Compound & Space group & Method & Calculated smallest direct gap [eV] \\
\hline
Ge1 O8 Si1 Sn2 & Pmmm, no. 47 & r2SCAN & 1.851 \\